{"formula": "AlB2", "sg": "P6/mmm", "case": "(11-20) surface, 7.5 Å film", "xc": "DFT-PBEsol", "density of electronic states g(E) within roughly 0.2 eV on either side of the Fermi level [states/eV per atom]": 0.192}
{"formula": "tetragonal Ti2Mo2Ru intermetallic", "sg": "#139", "case": "(110) face, 6.5-Å-thick slab", "xc": "DFT-r2SCAN", "surface energy [J/m²]": 2.76}
{"formula": "HfTi3C2N2", "sg": "R-3m", "case": "neutral Hf-on-Ti antisite (next to 3 C and 3 N), 32-atom cell", "xc": "HSE12", "density of electronic states g(E) within roughly 0.4 eV on either side of the Fermi level [states/eV per atom]": 0.234}
{"formula": "tetragonal TaRu2RhAl2 intermetallic", "sg": "#99", "case": "neutral Ru monovacancy (V_{Ru}) (site 4 of 4), cell size N_atoms = 48", "xc": "r2SCAN+SOC", "density of electronic states g(E) within roughly 0.4 eV on either side of the Fermi level [states/eV per atom]": 0.494}
{"formula": "FePd2Cu", "sg": "P4/mmm", "case": "(110) surface, 5.8 Å film", "xc": "DFT-HSE06", "remark": "doubtful: the cells may be in different spin or electronic states, so their differences needn't come from the stated change", "density of electronic states g(E) within roughly 0.2 eV on either side of the Fermi level [states/eV per atom]": 0.226, "spin polarisation near the Fermi level [%]": -22.99}
{"formula": "tetragonal As1 B1 Ba1 Ir2", "sg": "#107", "xc": "DFT-PBEsol", "bulk modulus [GPa]": 102}
{"formula": "tetragonal YBiSe (yttrium bismuth selenide)", "sg": "#129", "case": "(100) face, 6.3-Å-thick slab", "xc": "DFT-PBEsol", "workfunction [eV]": 4.48}
{"formula": "monoclinic BaMg11Zn intermetallic", "sg": "#12", "case": "neutral Ba monovacancy (V_{Ba}), 52-atom simulation cell, with respect to the elemental phases", "xc": "MS-B86bl", "remark": "doubtful: it includes the strain energy of another functional's geometry", "defect formation enthalpy ΔH_f [eV]": 2.66}